- TaMoSi2 [R-3m]: rVV10 density of states within about 0.2 eV of the Fermi level 0.900 states/eV per atom, mean Fermi velocity 3.685 10⁵ m/s
- Zn3PrBi2 [P-3m1]: HSE06 density of states within about 0.2 eV of the Fermi level 0.341 states/eV per atom, spin polarisation near the Fermi level 8.93 %, largest spin moment on one atom 1.942 μB
- Sr2Pt4Ga3Al [P-4m2], +2% [001] uniaxial strain: LDA density of states within about 0.2 eV of the Fermi level 0.481 states/eV per atom
- FeMn3Ni3 [R3m]: PBEsol density of states within about 0.2 eV of the Fermi level 1.503 states/eV per atom
- La2HfSn2 [Immm]: OFR2 density of states within about 0.2 eV of the Fermi level 0.824 states/eV per atom
- Ti2BN [Cmcm]: r2SCAN density of states within about 0.2 eV of the Fermi level 0.355 states/eV per atom
- TaO2 [Fmm2]: r²SCAN+D3(BJ) density of states within about 0.2 eV of the Fermi level 0.543 states/eV per atom, mean Fermi velocity 2.423 10⁵ m/s
- TiRe2S4Se2 [P3m1]: r²SCAN+D3(BJ) density of states within about 0.2 eV of the Fermi level 0.540 states/eV per atom